Simulation summary

When Cs$_2$O (cesium oxide) [P4$_2$/mnm, No. 136] is calculated with r2SCAN+rVV10, the heat of formation is -1.10 eV/atom. Experiment gives Cs2O (hexagonal, R-3m) a formation enthalpy of -346 kJ/mol, or -1.195 eV/atom (298 K).
We ran r2SCAN+rVV10 on NaCuZrS3 [Cmcm] and found that its decomposition energy for release of solid S is 1.17 eV per S atom and its first-step mass loss due to S release is 3.5 %.
When Ag$_2$BaSiTe$_4$ [I-42m, No. 121] is calculated with r2SCAN+rVV10, the calculated minimum direct band gap is 0.23 eV.
We ran r2SCAN+rVV10 on NiMn2S3 [P6322] and found that its heat of formation is -0.84 eV/atom.